transition-state theory on HSE06-D3(BJ)//r2SCAN+rVV10 run on amorphous HfO2 surface bearing 6.7 OH groups per nm², reaction [C8H17O3P]H* + HfCp(NMe2)3 → [C8H17O3P]Hf(C5H5)(NMe2)2* + HNMe2 (HfCp(NMe2)3 = (cyclopentadienyl)tris(dimethylamido)hafnium) at a full inhibitor layer of octylphosphonic acid (bound by OctPO3H2 + OH* → PC8H17O3* + H* + H2O; 5.0 per nm²), less one molecule per cell,, 1.19 nm² cell, gas at 10 Pa (remark: not checked against measurements; from a constrained structure, not a true saddle; one patch of a glass that a learned potential made; the reference layer relaxed to a lower form; with estimated vibrations) finished: activation energy of the reaction from the adsorbed state, from the local Arrhenius slope at 250 °C = 5.04 eV, lg(k/s⁻¹) for the reaction starting from the adsorbed state, 250 °C = -40.4, log10 of the reaction probability per impingement at T = 250 °C = -53.5
transition-state theory on optB88-vdW//r2SCAN+rVV10 run on clean (100)-oriented TiN surface, reaction Ru(EtCp)2 → C14H17Ru* + H* (by C-H scission, on the surface's metal atoms; Ru(EtCp)2 = bis(ethylcyclopentadienyl)ruthenium) at a full inhibitor layer of p-toluidine (bound by toluidine → C7H8N* + ½ H2; 5.6 per nm²), less one molecule per cell,, 1.78 nm² cell, gas at 10 Pa (remark: not checked against measurements; from a constrained structure, not a true saddle; with estimated vibrations) finished: activation energy of the reaction from the adsorbed state, from the local Arrhenius slope at 250 °C = 4.17 eV, lg(k/s⁻¹) for the reaction starting from the adsorbed state, 250 °C = -26.7, log10 of the reaction probability per impingement at T = 250 °C = -36.9
transition-state theory on HSE06-D3(BJ)//r2SCAN+rVV10 run on α-cristobalite SiO2(101) with a surface OCH3 density of 4.9 nm⁻², reaction OMe* + MoCl5 → Cl* + MoCl4(OMe), 1.63 nm² cell, gas at 10 Pa (remark: r2SCAN+rVV10 missed its lab check on sticking probabilities; an approximate top, which may be no true saddle; with estimated vibrations) finished: activation energy of the reaction from the adsorbed state, from the local Arrhenius slope at 250 °C = 1.22 eV, lg(k/s⁻¹) for the reaction starting from the adsorbed state, 250 °C = -0.2, log10 of the reverse rate constant in s⁻¹ at 250 °C = -0.2, log10 of the reaction probability per impingement at T = 250 °C = -11.1